Calculated properties

When an O atom (bonded to 1 In, 1 Ga and 1 Zn; 3.60 Å from the defect) at an O vacancy holding one H (charge -1; as H on metal; the missing O was bonded to 1 In, 2 Ga and 1 Zn; nearest metals Zn at 1.8 Å, Ga at 2.2 Å, Ga at 2.4 Å, In at 2.5 Å and Ga at 2.9 Å) in InGaZnO₄ with an amorphous structure is calculated with r2SCAN (remark: such values missed their lab check; a learned potential made the glass; it may ionize in a larger cell; metals trap two of the electrons, and in HSE06 such forms are almost never as stable as charge +1; includes a lasting rearrangement of the glass), the oxygen-17 quadrupolar coupling C_Q is 5.80 MHz and the η (EFG) is 0.25. We ran HSE06 on r2SCAN geometries on an O atom (bonded to 3 In and 1 Zn; 3.02 Å from the defect) at an O vacancy holding two H (charge 0; as two H on metals; the missing O was bonded to 2 In and 2 Zn; nearest metals Zn at 1.9 Å, In at 2.2 Å, Zn at 2.5 Å, In at 2.5 Å and Zn at 3.0 Å) in a-In–Ga–Zn–O with cation ratio In:Ga:Zn = 3:1:1 (remark: such values missed their lab check; a learned potential made the glass) and found that its oxygen-17 quadrupolar coupling C_Q is -2.42 MHz.